DFT results

Q: What does rev-vdW-DF2 give for the band of the symmetric N-H stretch of NH2 bonded to Si (4 modes per cell) on Si(100)-(2×1), with one NH2 and one H on each dimer, and every NH2 on the same side of the row (1.2 nm² cell) (remark: not checked against measurements)?
A: The infrared intensity (per cell, field normal to the surface) is 12 km/mol.